DFT results

We ran HSE06 hybrid DFT on one added water molecule (whole or as two hydroxyls) in amorphous In-Zn oxide (In:Zn = 1:5) (Fermi level at the conduction band minimum, against water vapour) (remark: a learned potential made the glass; not checked against measurements, and a related check on crystals missed; without dispersion) and found that its standard deviation over sites beside voids of the formation energy (charge 0, as two hydroxyls) is 0.58 eV and its standard deviation over sites beside voids of the formation energy (charge 0, as a whole molecule) is 0.64 eV. When one extra H2O molecule (intact or dissociated into two OH groups) in amorphous In-Ga-Zn-O (In:Ga:Zn = 3:1:2) (Fermi level at the conduction band minimum, against water vapour) is calculated with DD-PBE0 (remark: a learned potential made the glass; not checked against measurements, and a related check on crystals missed; without dispersion), the standard deviation over sites beside voids of the formation energy (charge 0, as two hydroxyls) is 0.47 eV and the standard deviation over sites beside voids of the formation energy (charge 0, as a whole molecule) is 0.23 eV. We ran r2SCAN meta-GGA on one extra H2O molecule (intact or dissociated into two OH groups) in amorphous In-Ga-Zn-O (In:Ga:Zn = 4:1:1) (Fermi level at the conduction band minimum, against water vapour) (remark: a learned potential made the glass; not checked against measurements, and a related check on crystals missed; without dispersion) and found that its standard deviation over sites beside voids of the formation energy (charge 0, as two hydroxyls) is 0.37 eV and its standard deviation over sites beside voids of the formation energy (charge 0, as a whole molecule) is 0.27 eV. When one extra H2O molecule (intact or dissociated into two OH groups) in amorphous In-Ga-Zn-O (In:Ga:Zn = 1:1:2) (Fermi level at the conduction band minimum, against water vapour) is calculated with HSE06 hybrid DFT (remark: a learned potential made the glass; not checked against measurements, and a related check on crystals missed; without dispersion), the standard deviation over sites beside voids of the formation energy (charge 0, as two hydroxyls) is 0.32 eV and the standard deviation over sites beside voids of the formation energy (charge 0, as a whole molecule) is 0.31 eV. We ran HSE06 hybrid DFT on an interstitial H2 molecule in amorphous Ga2O3 (Fermi level at the conduction band minimum, against H2 gas) (remark: a learned potential made the glass; not checked against measurements) and found that its site-to-site scatter (one standard deviation) of formation energies beside voids, with H₂ remaining whole in charge state 0 is 0.15 eV. We ran HISS on an interstitial O₂ molecule in 2:1:3 amorphous In-Ga-Zn oxide (ratio In:Ga:Zn) (EF at the CBM, relative to O₂ gas) (remark: a learned potential made the glass; not checked against measurements, and a related check on crystals missed; without dispersion) and found that its σ(E_f) across void-adjacent sites for q = 0 is 0.57 eV, its σ(E_f) across void-adjacent sites for q = -1 is 0.40 eV and its σ(E_f) across void-adjacent sites for q = -2 is 0.37 eV. We ran HSE06 hybrid DFT on molecular O₂ at an interstitial site in a-InGaZnO₄ generated with a cooling rate of 3 K/ps (EF at the CBM, relative to O₂ gas) (remark: a learned potential made the glass; not checked against measurements, and a related check on crystals missed; without dispersion) and found that its σ(E_f) across void-adjacent sites for q = 0 is 0.20 eV, its σ(E_f) across void-adjacent sites for q = -1 is 0.21 eV and its σ(E_f) across void-adjacent sites for q = -2 is 0.30 eV. We ran r2SCAN meta-GGA on an interstitial N₂ molecule in 5:1:3 amorphous In-Ga-Zn oxide (ratio In:Ga:Zn) (EF at the CBM, relative to N₂ gas) (remark: a learned potential made the glass; not checked against measurements; without dispersion) and found that its σ(E_f) across void-adjacent sites for q = 0 is 0.52 eV.